First-principles data

Calculations on an Au_Ag center in In2AgNa3 (#227) (1 out of 4) with rev-vdW-DF2 yield a mean density of states in a window of roughly ±0.4 eV centred on E_F of 0.343 states/eV per atom.
With GGA-PBEsol, we obtain for V8CaSrNa4O24 (#89) a density of 3.090 g/cm³, an average nearest-neighbor distance of 1.805 Å, a unit-cell edge length a of 10.45 Å, a c lattice constant of 4.977 Å, an average nearest-neighbor distance around Sr (CN = 8) of 2.540 Å and an average nearest-neighbor distance around Ca (CN = 8) of 2.448 Å.
Calculations on the (010) surface of ZrTiSi2 (Pmc21) (5.2 Å film) with GGA-PBE yield a mean density of states in a window of roughly ±0.2 eV centred on E_F of 1.214 states/eV per atom.
Calculations on a neutral Ge vacancy (next to 6 Br) in Ge3Br2I4 (P-3m1) (36-atom cell, from the pure elements) with rev-vdW-DF2 yield a defect formation energy of 2.3 eV.